r²SCAN gives orthorhombic Hf3ZrO8 (Cmmm) (at 5 gigapascals) (remark: doubtful) a mean electron mass of 0.97 m_e.
GGA-PBEsol predicts that tetragonal ZrTiO4 (P-4m2) (at 10 gigapascals) (remark: doubtful) has a mean electron mass of 0.93 m_e.